Calculated properties

formula & case & functional & remark & lowest defect formation energy over all sites, charge state +1 [eV] & most-stable-site formation energy (charge -1, only hydridic H counted at -1) [eV] \\
\hline
H interstitial in amorphous In-Sn-Zn-O (In:Sn:Zn = 3:1:2) & 145-atom supercell, sample 2, EF at the CBM, referenced to ½H2 & HSE06 (relaxed in HSE06) & a learned potential made the glass; not checked against measurements & -1.31 & 0.93 \\